Simulation summary

amorphous Ga2O3, Ga atom (bonded to 5 O at 1.84 to 2.11 Å), defect-free, quenched sample 7 / r2SCAN (remark: such values missed their lab check; a learned potential made the glass) / ⁷¹Ga C_Q: -28.7 MHz / EFG asymmetry parameter η: 0.53
reaction [Ge(OH)₆]²⁻ + C₂H₄O₃ ⇌ [Ge(C₂H₂O₃)(OH)₄]²⁻ + 2 H₂O in aqueous solution, ligand, in any protonation state: glycolate / LC-ωPBE-D3(BJ)/SMD//B3LYP-D4 with no outer waters (remark: not checked against measurements, and ωB97M-V/SMD's mean absolute error on binding constants is 9.3 log units) / base-10 logarithm of the equilibrium constant at 25 °C: 16.3
amorphous AlOF (a-AlOF), ligand transfer F* + SOCl2 → Cl* + SOFCl, which hands Cl to a top Al atom (originally bonded to 4 F and 2 O), surface unit cell of 1.39 nm² / RPBE//r²SCAN+rVV10 (remark: r2SCAN+rVV10 missed its lab check on barriers; a higher saddle may lie on the way; a lower path may exist; includes a rearrangement after desorption; one site of one small amorphous model; the barrier may be largely the molecule's release from another site; the starting site has a lower form) / overall energy barrier, desorption included (largest energy rise from any state to any later state): 1.53 eV
surface-bound CHCHN on aluminum-terminated Ni₂Al₃(101̄1) / r²SCAN+rVV10//rev-vdW-DF2 (remark: the same calculation in rev-vdW-DF2 missed its lab check) / E_form (ref. CH₄(g), NH₃(g), H₂(g)): 1.67 eV
vapor-phase conversion of AlCl₃ and GeH₃ into AlCl₂ and GeH₃Cl by an abstraction mechanism / CCSD(T)//ωB97X-D3(BJ) (remark: the same calculation in ωB97M-V missed its lab check on activation energies; its basis overbinds saddles with such heavy atoms, so the barrier is probably too low) / activation enthalpy ΔH‡ at 298 K for the doublet pathway from isolated reactants: 89.0 kJ mol⁻¹
reaction NiCp(NO)* → Ni(cyclo[CCHCHCHCH])(NO)* + H* on Ni/Si-terminated NiSi(111) precovered with 2.6 N(CH3)2 per nm², 1.16 nm² surface supercell / r²SCAN+rVV10//rev-vdW-DF2 (remark: the same calculation in rev-vdW-DF2 missed its lab check on clean surfaces' barriers; the layer rearranges into a higher form than its reference, and a lower one may exist; a lower path may have been missed) / E_a,app (from the gas-phase reactant): -0.89 eV
(001)-oriented polar orthorhombic Hf₀.₅Zr₀.₅O₂ (space group Pca2_1) between short-circuited titanium-terminated TiN(111) electrodes, 8 cation planes thick, ordered alloy, at +1% biaxial strain, rock-salt TiN strained to fit the film, abrupt single-domain model, polarization counted from cubic fluorite, at the interface that the polarization points away from / r²SCAN+rVV10 (remark: not checked against measurements) / areal density of O(film)–Ti(electrode) contacts: 22.3 per nm² / shortest contact distance between film O and electrode Ti atoms: 2.08 Å / avg. contact length, film O to electrode Ti: 2.16 Å / areal density of Zr(film)–Ti(electrode) contacts: 12.4 per nm² / shortest contact distance between film Zr and electrode Ti atoms: 2.89 Å / avg. contact length, film Zr to electrode Ti: 3.39 Å
baddeleyite-type hafnia, nearest-neighbor Ta_Hf–In_Hf pair, charge -1, spin 1/2, about C1 symmetry, nucleus: Hf with 7 O at 2.05 to 2.25 Å, 3.43 Å from the atom with the most spin / HSE06 / ∫(ρ↑ − ρ↓) dV over the atom's Voronoi cell: 0.007 electrons / d contribution to the site's PAW-sphere spin magnetisation: 0.007 electrons
bare α-Al2O3(0001), reaction AlCl3(NMe3)2* + 3 H* (on O) → Al vacancy holding 3 H + AlCl3(NMe3)2(g) at a top Al atom (originally bonded to 3 O), 1.37 nm² cell / ωB97M-V//r²SCAN+rVV10 (remark: not checked against measurements; a state may be metastable) / etch product desorption energy: 1.93 eV
HZO [Pc, no. 7], nearest-neighbor V_O–W_Hf pair, polar orthorhombic phase, Hf and Zr in alternate (001) planes, charge 0, spin 1, on the O site with 2 Hf and 2 Zr at a mean 2.19 Å, about C1 symmetry, nucleus: Hf with 6 O at 2.01 to 2.22 Å, 3.52 Å from the atom with the most spin / DD-PBE0 on HSE06 geometries (remark: hardly checked against measurements for such a metal; the isotropic part lacks core polarization) / ¹⁷⁷Hf isotropic hyperfine parameter a_iso: -7.93 MHz / ¹⁷⁷Hf anisotropic hyperfine parameter b (A∥ = a + 2b): -0.59 MHz
a-In–Ga–Zn–O with cation ratio In:Ga:Zn = 3:2:1, O atom (bonded to 2 In and 1 Ga; to 3 In and 1 Ga without the defect; 2.89 Å from the defect) at interstitial H (charge +1; as a hydroxyl; nearest metals Ga at 2.4 Å, In at 2.5 Å, In at 2.8 Å, In at 2.9 Å and In at 3.0 Å) / r2SCAN (remark: not checked against measurements; a learned potential made the glass; without the cell's charged background, about 0.2 eV higher per unit of positive charge; with the core hole its sign may differ) / ΔE_B(O 1s, initial state) with respect to the pristine-film O average: 0.14 eV / O 1s binding energy shift in the initial-state approximation, relative to the same atom without the defect: 0.12 eV
W(cyclo[CCHCHCHCHCH]) adsorbed on Si-terminated tetragonal WSi2(112) precovered with 14.5 Si per nm², 1.24 nm² surface supercell / RPBE//rev-vdW-DF2 (remark: the same calculation in rev-vdW-DF2 missed its lab check on clean surfaces; the surface itself rearranges; the layer rearranges into a higher form than its reference, and a lower one may exist; the search may have missed a lower arrangement of the layer) / formation energy referenced to solid W and gas-phase CH₄ and H₂: 7.95 eV / E_ads − E_ads(clean surface), positive if weaker: 0.98 eV
two-step tungsten thermal ALD on a W(110) substrate with a WOCl₄–AlH₃(N(CH₃)₃) pulse sequence, doses: 10 Pa for 2 s then 100 Pa for 10 s, with 5 s purges / a mean-field microkinetic model on optB88-vdW//rev-vdW-DF2 (worse than guessing on published processes) (remark: this model missed its lab check; some by-products' volatility is assumed; saturation is unsure, as dense layers rebuild the surface; the cycles deposit an excess of the co-reactant's metal, off the film's composition, with solid C favoured; the co-reactant alone keeps depositing its own metal) / net W gain per ALD cycle at a substrate temperature of 300 °C: 10 atoms/nm² / net W gain per ALD cycle at a substrate temperature of 400 °C: 10 atoms/nm²
diamond (carbon), nearest-neighbor Hᵢ–Sn_C pair, net spin moment: 1 μB for charge 0, 0 μB for charge -1 / r2SCAN (remark: the pair isn't bound at some charges; such barriers missed their lab check, and real ones can be far lower) / Marcus barrier for electron capture in charge state 0: 0.61 eV
the reaction Ti(CH3CH(CH3)O)* → TiO* + CH3CHCH3* on N/Ti-terminated TiN(100) / optB88-vdW//rev-vdW-DF2 (remark: the same calculation in rev-vdW-DF2 missed its lab check) / forward activation barrier from the adsorbed reactant: 0.82 eV
lone Fe ad-atom directly on GaN(101̄0), with no layer in between / r²SCAN+rVV10 (remark: this method missed its lab check on metal adatoms; a lower site may have been missed; the adatom is metastable, as it's lower once it enters or rearranges the surface) / energy of adsorption from the free atom (negative for stable adsorption): -2.874 eV